First-principles data

Formula & Symmetry & System & Theory & Remark & Result \\
\hline
Hf4NbCN4 & Cm & neutral O interstitial, 30-atom cell & optB88-vdW & - & average DOS within approximately ±0.4 eV of the Fermi level 0.262 states/eV per atom \\
BaV3O8 & R-3, rhombohedral & Cl substitutional on O (3-fold site), 1 out of 24 & HSE06 & - & average DOS within approximately ±0.4 eV of the Fermi level 0.000 states/eV per atom; total spin magnetic moment of the cell 4 Bohr magnetons; max. atomic spin moment m_s 1.596 Bohr magnetons \\
MoIr3O8 & R-3, rhombohedral & - & v2-sregTM & - & average DOS within approximately ±0.4 eV of the Fermi level 0.369 states/eV per atom \\
FePt3 & P6_3/mmc, hexagonal & neutral Fe vacancy, calculated in a cell of 24 atoms & HSE06 & - & average DOS within approximately ±0.4 eV of the Fermi level 0.475 states/eV per atom; near-E_F spin polarization -17.81 %; total spin magnetic moment of the cell 27.12 Bohr magnetons; max. atomic spin moment m_s 3.771 Bohr magnetons \\
LaPo & Fm-3m & neutral Po vacancy, 32-atom cell & BEEF-vdW & - & average DOS within approximately ±0.4 eV of the Fermi level 1.031 states/eV per atom \\
Ta3Ru & Fm-3m, cubic & - & r²SCAN+rVV10 & - & average DOS within approximately ±0.4 eV of the Fermi level 0.615 states/eV per atom \\
Sc5Si2Bi & Fmmm, orthorhombic & neutral Sc-on-Bi antisite defect, calculated in a cell of 32 atoms & HSE06 & - & average DOS within approximately ±0.4 eV of the Fermi level 0.810 states/eV per atom \\
La4Pd4Zn3Sn & Pm, monoclinic & - & PBEsol & - & average DOS within approximately ±0.4 eV of the Fermi level 0.560 states/eV per atom; polycrystalline shear modulus in the Voigt-Reuss-Hill approximation 23.02 GPa; E_VRH 63.36 GPa; Γ-point frequency of the computational cell's topmost phonon branch 168.8 cm-1; energy of mixing ΔE_mix (reference states: LaPdZn and LaPdSn, both in space group Pnma) 4.688 meV/atom; Poisson's ratio (Hill) 0.376 \\
Pd6AuIn8 & R-3 & - & PBEsol & - & average DOS within approximately ±0.4 eV of the Fermi level 0.362 states/eV per atom \\
CaRuO3 & P6_322, hexagonal & - & TPSS & - & average DOS within approximately ±0.4 eV of the Fermi level 0.574 states/eV per atom \\
W2MoGe3Si3 & Fmm2, orthorhombic & Ga substitutional on Si (next to 1 Ge, 4 Mo, 4 Si and 1 W), 1 out of 12 & r2SCAN & - & average DOS within approximately ±0.4 eV of the Fermi level 0.199 states/eV per atom \\
Sc8SiAs3Te4 & R-3m, rhombohedral & - & LDA & - & average DOS within approximately ±0.4 eV of the Fermi level 0.422 states/eV per atom \\
HfPdSi & P31m, trigonal & neutral Si vacancy (next to 3 Hf and 6 Pd), calculated in a cell of 27 atoms & WC & doubtful: the average over energy may be far from the value at the Fermi level itself, and can even change the other way & average DOS within approximately ±0.4 eV of the Fermi level 0.414 states/eV per atom \\
Ba2ScTiO6 & Fm-3m, cubic & - & r2SCAN & - & average DOS within approximately ±0.4 eV of the Fermi level 0.535 states/eV per atom; near-E_F spin polarization -55.84 %; max. atomic spin moment m_s 0.181 Bohr magnetons \\
InCoF6 & R-3, rhombohedral & neutral In self-interstitial, calculated in a cell of 32 atoms & PBEsol & - & average DOS within approximately ±0.4 eV of the Fermi level 0.372 states/eV per atom; near-E_F spin polarization -99.93 %; total spin magnetic moment of the cell 13 Bohr magnetons; max. atomic spin moment m_s 2.864 Bohr magnetons \\
MgSc2InN & P4/mmm, tetragonal & - & PBEsol & - & average DOS within approximately ±0.4 eV of the Fermi level 0.274 states/eV per atom \\
Pd6InSb & P-6m2, hexagonal & neutral Sb-on-Pd antisite defect (site 2 of 2), calculated in a cell of 24 atoms & rev-vdW-DF2 & - & average DOS within approximately ±0.4 eV of the Fermi level 0.475 states/eV per atom \\
Ca3HfPd4 & P4/mmm, tetragonal & Ti substitutional on Hf, 1 out of 4 & LDA & - & average DOS within approximately ±0.4 eV of the Fermi level 0.536 states/eV per atom \\
Hf5BN4 & I4/m & O substituting for N, 1 in 12 & PBEsol & - & average DOS within approximately ±0.4 eV of the Fermi level 0.256 states/eV per atom \\
Pt9Cu3B5 & P-62m, hexagonal & neutral B-on-Pt antisite defect (3-fold site), calculated in a cell of 34 atoms & r²SCAN+SOC & - & average DOS within approximately ±0.4 eV of the Fermi level 0.322 states/eV per atom \\
Mn3Ge & P6_3/mmc, hexagonal & Ag substitutional on Ge, 16.7% Ag substitution & r2SCAN & - & average DOS within approximately ±0.4 eV of the Fermi level 0.740 states/eV per atom; near-E_F spin polarization -43.98 %; total spin magnetic moment of the cell 66.3 Bohr magnetons; max. atomic spin moment m_s 3.827 Bohr magnetons \\
ZnGa3Al12 & P4/mmm, tetragonal & In substitutional on Al (site 3 of 5), 1 out of 24 & mBEEF & - & average DOS within approximately ±0.4 eV of the Fermi level 0.360 states/eV per atom \\
NiIn4Ag & P4/mmm, tetragonal & - & PBEsol & - & average DOS within approximately ±0.4 eV of the Fermi level 0.463 states/eV per atom \\
BaAu11Zn & P-1, triclinic & - & AM05 & - & average DOS within approximately ±0.4 eV of the Fermi level 0.278 states/eV per atom \\
Nb2V3Fe & P6_3/mmc, hexagonal & - & r2SCAN & - & average DOS within approximately ±0.4 eV of the Fermi level 0.888 states/eV per atom \\
MgLa2Cu3Zn4 & P-4m2, tetragonal & neutral Zn vacancy (site 2 of 3), calculated in a cell of 40 atoms & r2SCAN & - & average DOS within approximately ±0.4 eV of the Fermi level 0.676 states/eV per atom \\
Mg3Y2Co2 & Cmmm, orthorhombic & neutral Y-on-Co antisite defect, calculated in a cell of 35 atoms & r²SCAN+rVV10 & - & average DOS within approximately ±0.4 eV of the Fermi level 0.637 states/eV per atom; near-E_F spin polarization -8.64 %; total spin magnetic moment of the cell 6.928 Bohr magnetons; max. atomic spin moment m_s 1.504 Bohr magnetons \\
NbNi2Al3 & P4/mmm, tetragonal & neutral Nb vacancy, calculated in a cell of 24 atoms & r2SCAN & - & average DOS within approximately ±0.4 eV of the Fermi level 0.447 states/eV per atom \\
Cr3Si4 & I4/mmm, tetragonal & - & MS-PBEl & - & average DOS within approximately ±0.4 eV of the Fermi level 0.361 states/eV per atom \\
Au2Cu3InSn6 & P-3m1 & neutral Cu vacancy (next to 2 Au and 6 Sn), 36-atom cell & r2SCAN & - & average DOS within approximately ±0.4 eV of the Fermi level 0.376 states/eV per atom \\
Pd4Cu3In2 & C2/m, monoclinic & neutral Cu-on-Pd antisite defect (next to 6 Cu, 3 In and 3 Pd), calculated in a cell of 36 atoms & PBEsol & - & average DOS within approximately ±0.4 eV of the Fermi level 0.354 states/eV per atom \\
SnGe2Si4 & P1, triclinic & As substitutional on Sn (next to 1 Ge, 1 Si and 2 Sn), 1 out of 4 & HSE06 & - & average DOS within approximately ±0.4 eV of the Fermi level 0.172 states/eV per atom \\